We ran r²SCAN on an InVO4(112) slab (Cmcm, orthorhombic) and found that its surface energy σ is 0.81 J/m^2.

We ran r²SCAN on a Fe3Ir8(111) slab (C2/m, monoclinic) and found that its surface energy σ is 2.68 J/m^2.